Calculated properties

HfNa2O6Te (P-31c) by r2SCAN => ρ 5.56 g/cm³, cohesive energy of the solid 5.02 eV/atom
BKTa4Te4 (Ima2) by r2SCAN => ρ 7.88 g/cm³, formation energy with respect to competing phases -42 meV atom⁻¹, cohesive energy of the solid 5.48 eV/atom, D(EF) 0.41 per eV per atom
Sc6GeSe5 (C2/m) by r2SCAN => ρ 4.96 g/cm³, formation energy with respect to competing phases 0 meV atom⁻¹, cohesive energy of the solid 5.11 eV/atom, D(EF) 0.51 per eV per atom
Li3YPt2In2 (R3m) by r2SCAN => ρ 8.45 g/cm³, formation energy with respect to competing phases 34 meV atom⁻¹, cohesive energy of the solid 3.85 eV/atom, D(EF) 0.40 per eV per atom
Sc26Zn27 (Pm-3m), spin-unpolarized by r2SCAN => ρ 4.92 g/cm³, cohesive energy of the solid 3.10 eV/atom, D(EF) 0.758 per eV per atom
AlCd2Cu3 (P4_132) by r2SCAN => ρ 8.26 g/cm³, formation energy with respect to competing phases 30 meV atom⁻¹, cohesive energy of the solid 3.01 eV/atom, D(EF) 0.30 per eV per atom
YCuC (P42/mmc), no spin by r2SCAN => ρ 5.76 g/cm³, cohesive energy of the solid 5.48 eV/atom, D(EF) 0.133 per eV per atom
In8Se22W7 (P-6) by r2SCAN => ρ 6.40 g/cm³, formation energy with respect to competing phases 38 meV atom⁻¹, cohesive energy of the solid 4.13 eV/atom
Cu16In8Al7ReS32 (P-4) by r2SCANh => ρ 4.38 g/cm³
Pb2Ho2O7 (Fd-3m) by r2SCAN => ρ 9.47 g/cm³, formation energy with respect to competing phases -17 meV atom⁻¹
Nb9Se2S2 (C2/m) by r2SCAN => ρ 7.03 g/cm³, formation energy with respect to competing phases 26 meV atom⁻¹, cohesive energy of the solid 5.93 eV/atom, D(EF) 0.55 per eV per atom
As5Lu3O12 (R3) by r2SCAN => ρ 6.38 g/cm³, formation energy with respect to competing phases 24 meV atom⁻¹, cohesive energy of the solid 5.37 eV/atom